Simulation summary

Q: What does ωB97X-D3(BJ) give for gaseous SiF3Cl (name: chlorotrifluorosilane)?
A: The Hirshfeld partial charge on silicon is 0.59 e, the net charge on each F atom from Hirshfeld population analysis is -0.18 e and the Hirshfeld partial charge on chlorine is -0.07 e.

Task: estimate the r2SCAN result for an O atom (bonded to 2 In and 1 Ga; 3.77 Å from the defect) at an O vacancy holding two H (charge +2; as one H on metal and a hydroxyl; the missing O was bonded to 2 Ga and 1 Zn; nearest metals Ga at 1.7 Å, Ga at 1.9 Å, In at 4.0 Å, Ga at 4.0 Å and Zn at 4.2 Å) in low-density amorphous InGaZnO4 (5.24 g/cm³) (remark: not checked against measurements; a learned potential made the glass; without the cell's charged background, about 0.2 eV higher per unit of positive charge; with the core hole its sign may differ).
Answer: initial-state O 1s binding energy relative to the average for oxygen in the defect-free film 0.23 eV and defect-induced initial-state shift in the O 1s binding energy of the same atom 0.13 eV

Task: estimate the LDA result for a van der Waals stack of 3 WSe2 monolayers in AbA/BcB/AbA registry (sites lettered from the bottom, anions in capitals, doped by two symmetric gates, carriers at 300 K, atoms held fixed) (remark: not checked against measurements).
Answer: carrier density in layer 1 from the bottom normalized to the total of 3×10¹³ holes/cm² 0.22, carrier density in layer 2 from the bottom normalized to the total of 3×10¹³ holes/cm² 0.57, carrier density in layer 3 from the bottom normalized to the total of 3×10¹³ holes/cm² 0.22, carrier density in layer 1 from the bottom normalized to the total of 1×10¹³ holes/cm² 0.20, carrier density in layer 2 from the bottom normalized to the total of 1×10¹³ holes/cm² 0.60 and carrier density in layer 3 from the bottom normalized to the total of 1×10¹³ holes/cm² 0.20

Task: estimate the PBE0-D3(BJ) result for the gas-phase reaction AlMe2(OAc) → AlMe2 + OAc (remark: not checked against measurements).
Answer: bond dissociation enthalpy at 298 K 557.0 kJ/mol and ΔrS(298 K, 1 bar) 190 J/(mol K)